First-principles data

Crystal, Space group, System, Functional, Result
ZrIr2In, P4/mmm, "neutral Zr vacancy, 32-atom cell", r²SCAN, average outward relaxation of the first-neighbor shell around the defect -0.018 Å; greatest distance moved by any host atom 0.199 Å
Ca5Mg4Y intermetallic, "P4/mmm, No. 123", -, HSE12s, electronic DOS in a window of about ±0.2 eV centered on the Fermi energy 0.883 states/eV per atom